Calculated properties

Crystal	Functional	Remark	Activation barrier relative to the adsorbed reactant [eV]
reaction AlCpCl* → Al(Cp)* + Cl* on Al/Ru-terminated RuAl(110)	r2SCAN+rVV10//rev-vdW-DF2	the same calculation in rev-vdW-DF2 missed its lab check; an adsorbate's ring lies on the surface, and has nearly left its metal; the slab's lower magnetic state isn't used	0.46